First-principles data

| formula | functional | remark | result |
|---|---|---|---|
| single Ca atom on freestanding InSe monolayer with one Se vacancy in the top Se layer | r2SCAN+rVV10 | this method missed its lab check | energy relative to the free atom (at the transition state for passing through) -1.71 eV; energy relative to bulk Ca (at the transition state for passing through) 0.53 eV; energy relative to an adatom on the pristine sheet (at the transition state for passing through) -0.29 eV |
| one Zr atom on free-standing monolayer GaS with one S vacancy in the upper face | r2SCAN+rVV10 | this method missed its lab check; may not be converged | energy relative to the free atom (at the transition state for passing through) -3.28 eV; energy relative to bulk Zr (at the transition state for passing through) 2.68 eV; energy relative to an adatom on the pristine sheet (at the transition state for passing through) -0.27 eV |
| unsupported single-layer h-BN containing one B monovacancy (V_B) with a single S atom on it | r2SCAN+rVV10 | r2SCAN+rVV10 missed the one such barrier measured | energy relative to the free atom (at the transition state for passing through) -3.78 eV; energy relative to an adatom on the pristine sheet (at the transition state for passing through) -3.03 eV |
| one Nb atom on free-standing monolayer 1H-MoTe2 with O in place of one Te of the upper face | HSE06+rVV10 on r2SCAN+rVV10 geometries | the same calculation in r2SCAN+rVV10 missed its lab check; the top is a crossing of two electronic states | energy relative to the free atom (at the transition state for passing through) -1.64 eV; energy relative to an adatom on the pristine sheet (at the transition state for passing through) 0.66 eV |
| one Cl atom on free-standing pristine monolayer 1H-WSe2 | r2SCAN+rVV10 | r2SCAN+rVV10 missed the one such barrier measured; bonds of the sheet break open; new bonds form within the sheet | energy relative to the free atom (at the transition state for passing through) 5.74 eV; energy relative to ½ Cl2 (at the transition state for passing through) 7.02 eV |
| one Re atom on free-standing monolayer h-BN with a four-atom hole (one N and its three neighbours) whose 6 rim atoms each carry one H | HSE06+rVV10 on r2SCAN+rVV10 geometries | the same calculation in r2SCAN+rVV10 missed its lab check | energy relative to the free atom (at the transition state for passing through) 1.37 eV; energy relative to an adatom on the pristine sheet (at the transition state for passing through) 1.58 eV |